* NbTe4Br [C2/c]: HSE06, with r2SCAN's spin-orbit correction calculated band gap in the photodiode 0.79 eV